{"compound": "rhombohedral Cs₄Au₇Sn₂", "space_group": "#166", "method": "r2SCAN", "remark": "metallic, and in good metals electrons carry most of the heat", "bulk over shear modulus": 2.85, "longitudinal sound speed [km/s]": 2.56, "transverse sound speed [km/s]": 1.25, "mean sound speed [km/s]": 1.41, "Debye temperature [K]": 133, "minimum lattice thermal conductivity [W/(m K)]": 0.28}
{"compound": "monoclinic C₃H₆KNO₅", "space_group": "#14", "method": "r²SCAN+rVV10", "field gradient Vzz (K) [×10²¹ V/m²]": 1.21, "field gradient's asymmetry (K)": 0.66, "quadrupole coupling size (K) [MHz]": 1.77, "highest NQR line (K) [MHz]": 0.945, "field gradient Vzz (N) [×10²¹ V/m²]": -11.3, "field gradient's asymmetry (N)": 0.93}
{"compound": "CuIn3P2Te2", "space_group": "P-4m2", "method": "GW (G0W0 from r²SCAN)", "quasiparticle weight at valence top": 0.69, "quasiparticle weight at conduction bottom": 0.73}
{"compound": "orthorhombic CaAu₄Ge", "space_group": "#51", "method": "r2SCAN", "nearest neighbours (Au–Ge) [Å]": 2.52, "nearest neighbours (Au–Au) [Å]": 2.79, "nearest neighbours (Ca–Au) [Å]": 3.03}
{"compound": "orthorhombic NH₄(HBr)Br", "space_group": "#44", "method": "r²SCAN+rVV10", "electron density of states mass [m_e]": 0.40, "effective density of conduction states at 300 K [per cm³]": 6.4e+18, "distance to the next conduction band [eV]": 1.13, "hole mass [m_e]": 1.2, "hole density of states mass [m_e]": 14, "effective density of valence states at 300 K [per cm³]": 1.4e+21}
{"compound": "post-perovskite CaIrO₃", "method": "r2SCAN", "mean Bader charge (Ca) [e]": 1.59, "mean Bader charge (Ir) [e]": 1.69, "mean Bader charge (O) [e]": -1.09}
{"compound": "orthorhombic Ag₂SnTe₃", "space_group": "#43", "expt.": "Ag2SnTe3 (phase not stated): band gap 0.08 eV (thermal gap, transport)", "method": "HSE06", "calculated band gap [eV]": 0.30}
{"compound": "PbTiTeO6", "space_group": "P-31c", "method": "r2SCAN", "formation energy [eV/atom]": -1.93}
{"compound": "tetragonal ScHfAl₆", "space_group": "#123", "method": "r2SCAN", "states at Fermi level with spin-orbit coupling [per eV per atom]": 0.28, "cohesive energy with spin-orbit coupling [eV/atom]": 4.40}
{"compound": "tetragonal VNi₂Pt", "space_group": "#139", "method": "r2SCAN", "interband ε2 (0.5 eV)": 61, "interband ε2 (0.75 eV)": 50, "interband ε2 (1 eV)": 49, "interband ε2 (1.25 eV)": 45, "interband ε2 (1.5 eV)": 49, "interband ε2 (2 eV)": 47}
{"compound": "trigonal LiPbBiBr₆", "space_group": "#163", "method": "r²SCAN+rVV10", "nearest neighbours (Li–Br) [Å]": 2.73, "nearest neighbours (Bi–Br) [Å]": 2.86, "nearest neighbours (Pb–Br) [Å]": 3.02}
{"compound": "orthorhombic Mg₈AgAu₂", "space_group": "#71", "method": "r2SCAN", "plasma frequency [eV]": 5.90, "rms Fermi velocity [×10⁵ m/s]": 9.42, "resistivity times mean free path [×10⁻¹⁶ Ω m²]": 14.2, "lowest plasma frequency [eV]": 5.31, "highest plasma frequency [eV]": 6.56, "resistivity times mean free path along best axis [×10⁻¹⁶ Ω m²]": 11.8}
{"compound": "BaPuS3", "space_group": "Pnma", "method": "r²SCAN+rVV10", "energy above hull [meV/atom]": 0.0, "cohesive energy [eV/atom]": 5.15, "density [g/cm³]": 5.77, "formation energy with spin-orbit coupling [eV/atom]": -2.132}
{"compound": "cubic PtSnTe", "space_group": "#198", "method": "r2SCAN", "electrons per atom (filled shells, Pt 5d)": 8.9, "band centre from the valence band top (filled shells, Pt 5d) [eV]": -3.65, "electrons per atom (filled shells, Sn 5s)": 1.6, "band centre from the valence band top (filled shells, Sn 5s) [eV]": -7.16, "electrons per atom (filled shells, Sn 5p)": 2.4, "band centre from the valence band top (filled shells, Sn 5p) [eV]": -3.22}
{"compound": "CrO3", "space_group": "Pnma", "method": "r²SCAN+rVV10", "nearest neighbours (Cr–O) [Å]": 1.56}
{"compound": "B2 LiTl", "method": "r2SCAN", "mean Bader charge (Li) [e]": 0.86, "mean Bader charge (Tl) [e]": -0.86}